LaFe2Si2 [I4/mmm]
functional: TM
volume per atom: 15.8 A^3/atom

Mg3Hg2O5 [C2/m]
functional: vdW-DF3-opt2
computed E_gap: 0.00 eV

GeSi7 [Pmm2], +1% uniaxial strain along [001]
functional: HSE06
computed minimum direct energy gap: 1.330 eV

Hf2W3Mn [R-3m]
functional: optPBE-vdW
E_form: -0.17 eV/atom